formula; space group; case; expt.; functional; computed band gap [eV]
Cu2Sn3; R-3c; -; -; HSE; 0.00
Nb2Ta2VAl; C2/m; -; -; GGA-PBEsol; 0.00
RhAs2; P21/c; (001) slab, d_slab = 5.6 Å; bulk RhAs2 (P21/c): optical gap = 1.15 eV (300 K, direct); HSE; 0.00
Zr3RuFe2; P4/mmm; (101) slab, d_slab = 9.0 Å; -; GGA-PBEsol; 0.00
YAgS2; C2; (100) slab, d_slab = 13.3 Å; -; HISS; 3.04
MoVSe4; Pm; two-dimensional (2D) nanosheet, layer number N = 1; -; rev-vdW-DF2; 0.00
Cd3Hg2STe4; R3m; -; -; EV93; 0.34
WPtNi2; I-4m2; -; -; PBEsol+DMFT; 0.00
MgPtAgGa; F-43m; (110) slab, d_slab = 11.1 Å; -; HISS; 0.00
Nb4Ir4Ga2BiSb; I-4; -; -; r²SCAN; 0.62
RuCoCu2Al6; P3m1; (11-20) surface, 8.2 Å film; -; HSE; 0.00
Ni7Al; I4/mmm; (100) slab, d_slab = 5.2 Å; -; HSE; 0.00